{"compound": "melt-quenched amorphous InGaZnO4 (quench rate 270 K/ps)", "system": "Ga atom (bonded to 5 O; to 4 O without the defect; 2.42 Å from the defect) at an O vacancy holding one H (charge -1; as H on metal; the missing O was bonded to 2 In and 2 Ga; nearest metals Ga at 2.1 Å, In at 2.4 Å, Ga at 2.4 Å, In at 2.8 Å and In at 3.2 Å)", "method": "DFT-r2SCAN", "remark": "such values missed their lab check; a learned potential made the glass; it may ionize in a larger cell; metals trap two of the electrons, and in HSE06 such forms are almost never as stable as charge +1; includes a lasting rearrangement of the glass", "⁷¹Ga C_Q [MHz]": 20.8, "electric field gradient asymmetry parameter": 0.13}